## WMoSe2Te2 (space group Cm), -2.4% uniaxial strain along [010]
rev-vdW-DF2 results
mean atomic volume: 22.7 Å³ per atom

## CoPdPAs (space group Pmm2)
DFT (PBEsol) results
mean atomic volume: 14.2 Å³ per atom

## MgMnO3 (space group R-3)
DFT (PBEsol) results
mean atomic volume: 9.6 Å³ per atom

## Rb2CuNi3F12 (space group R-3m)
PBE+U results
mean atomic volume: 14.9 Å³ per atom

## GdScFe4 (space group F-43m)
SevenNet-0 (machine-learned potential) results
mean atomic volume: 15.2 Å³ per atom

## FeNiO3 (space group R-3)
DFT (PBE) results
mean atomic volume: 9.2 Å³ per atom

## L11 NiCu (space group R-3m)
PET-OMat-S (machine-learned potential) results
mean atomic volume: 11.2 Å³ per atom

## HgZnSe2 (space group R3m), +2% biaxial strain in the (0001) plane
optB86b-vdW results
mean atomic volume: 27.0 Å³ per atom

## ZrSe2 (space group P4_2/nmc)
DFT (PBE) results
mean atomic volume: 24.6 Å³ per atom

## Ag2ZnSnH8 (space group P3m1)
PET-MAD-S 1.6 (machine-learned potential) results
mean atomic volume: 14.4 Å³ per atom

## ordered Bi2S1.5Te1.5 (space group C2/m)
rVV10 results
mean atomic volume: 32.3 Å³ per atom

## GeSi2N4 (space group R3m), -2.4% uniaxial strain along [1-100]
GFN1-xTB (tight binding) results
mean atomic volume: 9.3 Å³ per atom